DFT results

a shorted capacitor of polar (Pca21) HfO2 (001) between SrO-ended SrVO3(001) electrodes, 8 cation planes thick, cubic perovskite SrVO3 strained to fit the film, abrupt single-domain model, polarization counted from cubic fluorite
functional: r²SCAN+rVV10
remark: not checked against measurements
average out-of-plane polar off-centering of cations relative to anions in the bulk: 0.29 Å

a shorted capacitor of wurtzite AlN (0001) between O-ended RuO2(100) electrodes, 8 cation planes thick, rutile RuO2 strained to fit the film, single domain
functional: r²SCAN+rVV10
remark: not checked against measurements
average out-of-plane polar off-centering of cations relative to anions in the bulk: 0.59 Å

MFM capacitor at 0 V (ferroelectric: Pca21 Hf0.5Zr0.5O2 (001), both electrodes: Si-terminated CoSi2 (001)), t = 4 cation layers, ordered alloy, fluorite CoSi2 strain-matched to the film, abrupt monodomain model, P = 0 for cubic fluorite
functional: r²SCAN+rVV10
remark: not checked against measurements
average out-of-plane polar off-centering of cations relative to anions in the bulk: 0.29 Å

short-circuited capacitor of tetragonal P4mm PbTiO3(001) with Ir-terminated IrAl(001) electrodes, 16 cation planes thick, ending in TiO2 below and PbO above, CsCl-type IrAl strained to fit the film, abrupt single-domain model, polarized away from the top interface
functional: r²SCAN+rVV10
remark: not checked against measurements
average out-of-plane polar off-centering of cations relative to anions in the bulk: 0.41 Å